DFT results

We ran RPA@r2SCAN on Li$_2$Ca$_4$PNSe$_2$ (space group I4/mmm) (remark: doubtful: the cell and its end members may not have kept one structure) and found that its formation energy referenced to the P4/mmm phases of LiCa$_2$NSe and LiCa$_2$PSe is -16.98 meV per atom.